First-principles data

Formula; Space group; Method; Enthalpy of formation [eV/atom]
LaYIr2Ge4; Immm; r2SCAN meta-GGA; -0.90
C16H12Cl4N2; P21/c; r2SCAN+rVV10; -0.03
NiClF3; P1; r2SCAN+U+rVV10; -1.44
Pt2NbAl; P4/mmm; r2SCAN meta-GGA; -0.88
Na2CrVSe4; P2/m; r2SCAN meta-GGA; -1.13
USbS4; P2/m; r2SCAN+rVV10; -0.98
Ca2MgCu; Cmcm; r2SCAN meta-GGA; -0.03
Na2Tl3PuO6; C2/m; r2SCAN+U; -1.68
Y3ScSn2; Ibam; r2SCAN meta-GGA; -0.72
Pb3Si2B6O16; P-1; r2SCAN meta-GGA; -2.44
CoAuSe2; R-3m; r2SCAN meta-GGA; -0.26
CrFe2Ni2; P-1; r2SCAN meta-GGA; 0.06